Simulation summary

Within PBEsol, Co substituting for Ni in Hf2ZrNi [P4/mmm] (1 in 8) is found to have a ΔE_sub of 0.15 eV. a Sn3Ge2Si(100) slab [I-4m2, tetragonal] (4.3 Å thick hydrogen-passivated film) was studied in HSE06, where its VBM depth below vacuum equals 5.26 eV. Within PBEsol, Ca5PdAg4 [P4/mmm, tetragonal] is found to have a calculated electronic band gap of 0.00 eV. Within PBEsol, the Bi_Se (q = 0) defect in Bi3Se3O [P6_3/m, hexagonal] (28-atom host supercell) (remark: doubtful) is found to have a density of states within about 0.4 eV of the Fermi energy of 0.286 states/eV per atom. A 2D sheet of HfZr2TiS8 [P2, monoclinic] (1L) was studied in HSE06+D3, where its mean nearest-neighbor separation equals 2.480 Å, its separation of the outermost nuclei along the surface normal equals 2.914 Å, its unit cell dimension a equals 6.217 Å and its b-axis length equals 7.187 Å. a MgMn2F6(0001) slab [R-3, rhombohedral] (20.3 Å thin film) was studied in r2SCAN, where its mean nearest-neighbor separation equals 1.989 Å and its minimum interatomic distance equals 1.892 Å. Within r2SCAN, the Ru_Fe defect (next to 6 Fe, 5 Mn and 3 Ni) in Mn3Fe3Ni [R3m, rhombohedral] (1/12 substitution) (remark: doubtful: the cells may be in different spin or electronic states, so their differences needn't come from the stated change) is found to have a ΔE_sub of -0.01 eV. LaCuRhGe2 [I-4m2, tetragonal] was studied in r2SCAN, where its volume equals 18.5 Å³/atom. The P_N defect (site 2 of 4) in Ga5AlN4As2 [Cm, monoclinic] (1/12 substitution) was studied in SOGGA11, where its calculated occupied-unoccupied gap equals 0.000 eV. Within r2SCAN+SOC, Sc3RuGa2Al3 [P-62m, hexagonal] is found to have a density of states within about 0.4 eV of the Fermi energy of 0.517 states/eV per atom. Sc5GeTe4 [I4/m, tetragonal] was studied in HSE03, where its density of states within about 0.2 eV of the Fermi energy equals 0.525 states/eV per atom. The v_Au (q = 0) defect (site 3 of 3) in Cs4Au3Ag [Pmm2, orthorhombic] (32-atom host supercell) was studied in HSE06, where its calculated occupied-unoccupied gap equals 0.000 eV. Within vdW-DF-cx, the v_In (q = 0) defect (site 2 of 5) in In5GaSe6 [P3m1, trigonal] (36-atom simulation cell, with respect to the elemental phases) (remark: doubtful: it includes the strain energy of another functional's geometry) is found to have an E_form of 2.41 eV. Within PBEsol, a chalcopyrite copper gallium diselenide(110) slab [I-42d, tetragonal] (5.9 Å thin film) is found to have a calculated electronic band gap of 0.57 eV. In the lab, bulk CuGaSe2 (I-42d) shows a band gap of 1.68 eV (bulk). Within MS-PBEl, the (010) surface of ZrNbSi [Pnma] (7.2 Å film) is found to have a density of states within about 0.2 eV of the Fermi energy of 0.767 states/eV per atom. Within TM, the Al_Si defect in a sheet of SiTe2 (silicon ditelluride) (1/8 substitution) (remark: doubtful: it includes the strain energy of another functional's geometry) is found to have a ΔE_sub of -0.23 eV.